{"compound": "K₂AuP", "space_group": "Cmcm", "system": "evaluated at temperature T = 300 K", "method": "r2SCAN+rVV10", "third-order force as a percentage of the second-order force for classical thermal displacements": 26, "Γ_4ph as a percentage of Γ_total for heat-carrying phonons": 14, "coherences' conductivity κC as a percentage of total lattice thermal conductivity": 8}